Simulation summary

β-Sr2SiO4, ruthenium on the strontium site (Ru(Sr)) (17-fold site), 1 of 8 replaced
functional: PBEsol+DMFT
largest paramagnetic-state d-shell local moment at long times: 3.731 Bohr magnetons
largest instantaneous d-shell magnetic moment: 3.765 Bohr magnetons